DFT results

low-density non-crystalline InGaZnO₄ (mass density 5.53 g/cm³), O atom (bonded to 2 In and 2 Zn; 3.40 Å from the defect) at interstitial H (charge +1; as a hydroxyl; nearest metals Zn at 2.4 Å, Ga at 2.5 Å, Ga at 2.5 Å, In at 2.6 Å and In at 3.0 Å) / r2SCAN (remark: not checked against measurements; a learned potential made the glass; without the cell's charged background, about 0.2 eV higher per unit of positive charge; with the core hole its sign may differ) / initial-state O 1s binding-energy shift (relative to its element's mean in the defect-free film): 0.15 eV / initial-state O 1s binding-energy shift (relative to the same atom without the defect): 0.14 eV